DFT results

At the r2SCAN+rVV10 level, Rb3PaU3Se8 in R-3m shows an avg. Bader charge (Rb) of 0.80 e, an avg. Bader charge (Pa) of 2.06 e, an avg. Bader charge (U) of 1.85 e and an avg. Bader charge (Se) of -1.25 e.

At the r2SCAN with HSE06 band edges level, the $\mathrm{v_{O}}$ defect in N-Nb$_{2}$O$_{5}$ (site 4i at 0.3 0 0.78) (remark: further charges may be stable; By its imaginary polar vibration the perfect crystal would distort at 0 K, and these numbers are for the undistorted form) shows a classical hole capture barrier (q = +1) of 0.55 eV.

According to DFT (r2SCAN), Au-197 Mossbauer data on SrAuSi$_{3}$ in I4mm has a nuclear quadrupole splitting of Au of -0.66 mm/s, a V$_{zz}$(Au) of -6.24 ×10²¹ V/m² and a η$_{Q}$(Au) of 0.00.

According to DFT (r2SCAN), Y$_{2}$IrPdGa$_{4}$ in Amm2 has a V$_{zz}$(Ir) of 11.6 ×10²¹ V/m², a η$_{Q}$(Ir) of 0.58, a magnitude of e²qQ/h at the Ir site of 229 MHz and a highest-frequency Ir NQR line of 121 MHz.

According to DFT (r2SCAN), Ir-193 Mossbauer data on Cs$_{2}$NaIrH$_{6}$ in P$\bar{3}$m1 has a nuclear quadrupole splitting of Ir of 0.83 mm/s, a V$_{zz}$(Ir) of 5.37 ×10²¹ V/m² and a η$_{Q}$(Ir) of 0.00.

At the DFT (r2SCAN) level, CaAgMnCl$_{6}$ in P$\bar{3}$1c shows a Curie temperature T$_{C}$ of 255 K, a spin-wave bandwidth of 56 meV, a spin-wave stiffness constant D of 387 meV Å² and an exchange stiffness coefficient of 2.9 pJ/m.

According to DFT (r2SCAN), 10H-ZnS in P63mc has a mean linear CTE at 300 K of 7.4 10⁻⁶/K, a mean CLTE, 300 K to 1000 K of 8.2 10⁻⁶/K, a full-QHA average linear expansion coefficient α at 300 K of 7.6 10⁻⁶/K and a thermodynamic Gruneisen parameter (300 K) of 0.90. As measured, ZnS (phase not stated) has a linear thermal expansion coefficient of 6.7 10⁻⁶/K and a Grüneisen parameter of 0.63 (298 K).

According to DFT (r2SCAN), a neutral Sc vacancy in Sc4Pt3Cu in R-3m (site 6c at 0 0 0.13, Sc-rich) (remark: ends as Cu on Sc's site beside a vacancy of Cu) has an energy of formation of 1.73 eV.

At the r2SCAN+rVV10 with HSE06 band edges level, trigonal Nd$_{2}$O$_{2}$Se(0001) on a rhombohedral Bi$_{2}$Te$_{2}$Se(0001) substrate (remark: 4f levels left out; this method missed its lab check) shows a conduction band offset of the film with respect to the substrate of 3.04 eV.

At the DFT (r2SCAN) level, the 197Au Mössbauer spectrum of YAuSnS3 in Pnma shows a nuclear quadrupole splitting of Au of -4.66 mm/s, a V$_{zz}$(Au) of -43.9 ×10²¹ V/m² and a η$_{Q}$(Au) of 0.08.

At the r2SCAN+U level, Ag3MnF7 in Cm shows a 1D u$_{rms}$(Ag) at 0 K of 0.047 Å, a 1D u$_{rms}$(Mn) at 0 K of 0.044 Å and a 1D u$_{rms}$(F) at 0 K of 0.072 Å.

At the DFT (r2SCAN) level, La2YGa4 in Immm shows a V$_{zz}$(La) of -0.74 ×10²¹ V/m², a η$_{Q}$(La) of 0.50, a magnitude of e²qQ/h at the La site of 3.70 MHz, a highest-frequency La NQR line of 0.772 MHz, a V$_{zz}$(Y) of 1.70 ×10²¹ V/m² and a η$_{Q}$(Y) of 0.78.

At the DFT (r2SCAN) level, Ta4Rh5 in I4/mmm shows a first (lowest) plasmon energy of 23.25 eV and a hyperbolic bandwidth of 0.00 eV.

At the r2SCAN+rVV10 level, Ca$_{2}$Au$_{2}$Bi in Cmmm shows a T$_{vis}$ of a 10 nm film of 44 %.

According to DFT (r2SCAN), SrAu in Pnma has a V$_{zz}$(Au) of 12.7 ×10²¹ V/m² and a η$_{Q}$(Au) of 0.67.

According to r2SCAN with HSE06 band edges, the $\mathrm{Cu_{Nb}}$ defect in CuNbO$_{3}$ in P2$_{1}$/c (remark: further charges may be stable) has a triple acceptor level (3−/2−) below E$_{c}$ of 0.65 eV and a transition level (4−/3−) below E$_{c}$ of 0.45 eV.

According to r2SCAN + SOC, holes in TiP$_{2}$ in Pnma (remark: The undoped crystal's own electrons and holes change the coefficient by 10 μV/K or more up to 10²¹ per cm³ at 300 K, up to 10²¹ at 600 K and up to 10²¹ at 900 K, and the second set's often at heavier doping and lower temperature too. Those values, of which some even have their sign reversed, hang on the overlap, and on giving electrons and holes the same relaxation time. r2SCAN can close a real gap) has a thermoelectric power (TEP) at 900 K with doping of 1e+21 per cubic centimetre of -11 uV/K.

At the r2SCAN+rVV10 with HSE06 band edges level, a SnS/BiClTe heterobilayer (remark: this method failed a lab check: barrier for holes) shows a valence band offset of the bottom layer with respect to the top layer of -0.758 eV.

At the r2SCAN+rVV10 level, Pt3Sn(111) on ZnO(10−10) (wurtzite structure) (remark: this method failed a lab check: a work of adhesion's change between two substrates) shows a wetting angle of 82 degrees.

According to DFT (r2SCAN), Ti$_{4}$CrMn$_{5}$ in P4/mmm has a Curie temperature T$_{C}$ of 1480 K, a magnetic ordering temperature in the mean-field approximation of 2390 K, a Curie–Weiss temperature of -1800 K, a spin-wave bandwidth of 710 meV, a spin-wave stiffness constant D of 2210 meV Å² and an exchange stiffness coefficient of 27 pJ/m.

According to DFT (r2SCAN), amorphous cobalt-hafnium-boron (63 at.% Co, 17 at.% Hf and 20 at.% B) (remark: a learned potential made the glass; the density missed its lab check) has a mean coordination by solid-angle shells of 11.880 and a mean bond length by solid-angle shells of 2.509 Å.

According to DFT (r2SCAN), KZr$_{2}$(PO$_{4}$)$_{3}$ in R$\bar{3}$c (at 300 K) has an intragrain lattice thermal conductivity along a for a grain size of 100 nm of 1.5 W/(m K), a single-grain lattice thermal conductivity κ$_{l}$ (b axis, 100 nm grain) of 1.5 W/(m K) and an intragranular κ$_{lat}$ along the c axis (grain size 100 nm) of 1.3 W/(m K).

According to DFT (r2SCAN), Ba$_{4}$SrPt in Cmcm has a V$_{zz}$(Sr) of -0.55 ×10²¹ V/m², a η$_{Q}$(Sr) of 0.38, a magnitude of e²qQ/h at the Sr site of 4.07 MHz, a highest-frequency Sr NQR line of 0.670 MHz, a V$_{zz}$(Pt) of -6.20 ×10²¹ V/m² and a η$_{Q}$(Pt) of 0.07.

At the DFT (r2SCAN) level, YMg4Au2 in P42/mnm shows a V$_{zz}$(Au) of 5.85 ×10²¹ V/m², a η$_{Q}$(Au) of 0.66, a magnitude of e²qQ/h at the Au site of 77.4 MHz and a highest-frequency Au NQR line of 41.4 MHz.